Simulation summary

| Formula | Space group | Functional | Result |
|---|---|---|---|
| ScZr3Sb2 | I4mm | r2SCAN, with faces that a learned potential relaxed and DFT didn't | E_f (5 nm NP, from slabs relaxed by MLIP, not DFT) -0.513 eV per atom |
| MgSbS2Cl | C2/m, #12 | r2SCAN+rVV10 | crystallographic density Dx 3.66 g/cm³; decomposition energy ΔEd (compound minus competing phases) 7 meV atom⁻¹; energy of cohesion 3.59 eV per atom |